Calculated properties

r2SCAN meta-GGA gives TbSc$_4$S$_5$ (space group R-3m) a coherence length without defects in r2SCAN of 519 nm, a London penetration depth without defects in r2SCAN of 67 nm, a product of λ and the phonons' mean square energy in r2SCAN of 258 meV² and a logarithmic mean energy of the phonons that couple in r2SCAN of 20.5 meV.
r2SCAN meta-GGA predicts that monoclinic lanthanum tantalate has a formation energy of -3.5 eV per atom.
r2SCAN meta-GGA predicts that RhSb$_2$ (rhodium diantimonide) (space group Pa-3) has a width of the hyperbolic range of photon energy of 0.00 eV, a least plasma energy over polarisations of 3.32 eV, a contrast of the reflectance between polarisations at 633 nm of 0 points and a mean ε2 of the transitions between bands from 800 to 2500 nm of 31.4.
a learned potential, harmonic, on a structure that the potential relaxed and DFT didn't predicts that KIO$_3$ (potassium iodate) (space group R-3) has a lowest optical phonon at Γ (negative if imaginary) by a learned potential of -45 cm⁻¹, a highest phonon at Γ without the LO shift by a learned potential of 825 cm⁻¹, a lowest phonon among the waves that double the cell (negative if imaginary) by a learned potential of -33 cm⁻¹, a most imaginary phonon (negative, or 0 if there is none) by a learned potential of -45 cm⁻¹ and a top of the phonon spectrum by a learned potential of 838 cm⁻¹.
harmonic phonons in HSE06 (as a correction to r2SCAN's) predicts that chalcopyrite CuGaS2 (space group I-42d) (element: Cu) has a root-mean-square displacement of Cu along one axis at 0 K by HSE06 of 0.0528 Å and a root-mean-square displacement of Cu along one axis at 298 K by HSE06 of 0.120 Å.
r2SCAN+rVV10 predicts that CuHgSeI (space group Pna2$_1$) has a formation energy of -0.2 eV per atom.
HSE06 hybrid DFT gives Al$_4$C$_3$ (aluminium carbide) (space group Fd-3m) a net magnetic moment of 0.0 μB per atom.
r2SCAN meta-GGA predicts that Mg$_2$Sb (space group F-43m) has a least plasma energy over polarisations of 5.98 eV, a share of sunlight that a flat surface absorbs of 43 %, a plasmonic quality −ε1/ε2 at 250 nm of 1.16, a reflectance at 250 nm of 63 %, a transmittance of daylight through a film 10 nm thick of 20 % and a contrast of the reflectance between polarisations at 250 nm of 0 points.
phonons at Γ and the response to a field (r2SCAN) gives Ba2MgCdTe4 (space group Pmc21) (temperature: 300, bands: hse06, carriers: electrons, doping: 19) a static permittivity, as AMSET was given it of 15.2 and a polar phonon's effective energy of 14 meV.
r2SCAN+D4 predicts that Ga$_2$SeS (space group P3m1) has a volume of 23 Å³ per atom.
r2SCAN+rVV10, from the Fermi surface predicts that La$_3$ScSb$_3$Te$_2$ (space group P6$_3$/mcm) has a mean plasma frequency of 2.70 eV.
r2SCAN+rVV10 gives BaMgH$_2$F$_2$ (space group Cmc2$_1$) a calculated least direct gap of 3.13 eV.